Computed values

single Rh adatom at a close-packed step of V(110) by transition-state theory on PBEsol (remark: the same calculation in r2SCAN+rVV10 missed its lab check on barriers; the adatom is metastable, as it's lower once it enters or rearranges the surface) → k_hop,down per path (T = 25 °C) 7.5e-13 s⁻¹, k_hop,down per path (T = 100 °C) 5.9e-08 s⁻¹, k_hop,down per path (T = 250 °C) 0.023 s⁻¹, k_hop,down per path (T = 400 °C) 28 s⁻¹
single Al adatom at a B-type step on Al(111) with 50% Mg in the edge row, at every other site by transition-state theory on PBEsol with r²SCAN+rVV10's prefactor (remark: the same calculation in r2SCAN+rVV10 missed its lab check on barriers; the added element's arrangement is assumed) → k_hop,down per path (T = 25 °C) 1.6 s⁻¹, k_hop,down per path (T = 100 °C) 550 s⁻¹, k_hop,down per path (T = 250 °C) 420000 s⁻¹, k_hop,down per path (T = 400 °C) 1.7e+07 s⁻¹